PdScAlTe<sub>5</sub> (space group #12) by r2SCAN+rVV10 -> formation energy -0.70 eV/atom
Ca<sub>3</sub>TbAlTi<sub>3</sub>O<sub>12</sub> (space group #7) by B3LYP -> formation energy -3.49 eV/atom